Compound  Space group  Functional  Volume [Å³/atom]
hexagonal Ge₂IrMg₄Pt  P6̄m2, hexagonal  DFT (r2SCAN)  17
tetragonal InMnPd₆  P4/mmm, tetragonal  DFT (r2SCAN)  15
hexagonal Ga₃IrNi₂Ti₃  P6̄2m, hexagonal  DFT (r2SCAN)  14
orthorhombic Co₆Ge₂Si  Amm2, orthorhombic  DFT (r2SCAN)  11
Ag4Au5Ge  P4/mmm  DFT (r2SCAN)  18
tetragonal Mn₃Pt₁₂Sb  P4/mmm, tetragonal  DFT (r2SCAN)  15
Sr4MgNb3O12  Im-3m  DFT (r2SCAN)  13
Au7GaAl2  C2/c  DFT (r2SCAN)  17
tetragonal AuCu₄Sb₃Sr₂  P4̄m2, tetragonal  DFT (r2SCAN)  22
K2InVCl6  P-1  r2SCAN+U+rVV10  28
hexagonal AuC₂SV₄  P6̄m2, hexagonal  DFT (r2SCAN)  12
orthorhombic Au₅Ga₂Sr  Immm, orthorhombic  DFT (r2SCAN)  20
orthorhombic La₂PZn  Cmcm, orthorhombic  r2SCAN+rVV10  28
monoclinic OsRuTe₄  P2/m, monoclinic  DFT (r2SCAN)  23
trigonal As₂Li₂NaY  P3̄m1, trigonal  DFT (r2SCAN)  19
tetragonal GeK₂Te₄Zn  I4̄2m, tetragonal  r2SCAN+rVV10  31
tetragonal Ag₂F₈LuNa  I422, tetragonal  DFT (r2SCAN)  13
monoclinic Co₃Fe₂Ir₂  C2/m, monoclinic  DFT (r2SCAN)  12
tetragonal Ni₆SnTa  P4/mmm, tetragonal  DFT (r2SCAN)  12
rhombohedral Ho₃Pt₄  R3̄, rhombohedral  DFT (r2SCAN)  20
Y4SiAs2S  P2/m  DFT (r2SCAN)  24
trigonal AgF₆NiRb  P312, trigonal  r2SCAN+U  17
Sr2MgPt2In3  Cm  DFT (r2SCAN)  25
monoclinic Fr₂S₄Si  C2/m, monoclinic  r2SCAN+rVV10  32
tetragonal CrCuMg₃₀O₃₂  P4/mmm, tetragonal  r2SCAN+U  9
cubic NbTaVW  F4̄3m, cubic  DFT (r2SCAN)  17
tetragonal BrClO₂Pu₂  P4mm, tetragonal  r2SCAN+rVV10  19
monoclinic Ir₂PtRh₆  C2/m, monoclinic  DFT (r2SCAN)  14
tetragonal Ir₃Sm₅  P4/ncc, tetragonal  DFT (r2SCAN)  25
tetragonal AlAuSr  P4/nmm, tetragonal  DFT (r2SCAN)  25
monoclinic I₄InTi  C2/m, monoclinic  r2SCAN+U+rVV10  38
orthorhombic P₄Pd₄Y₃  Immm, orthorhombic  DFT (r2SCAN)  17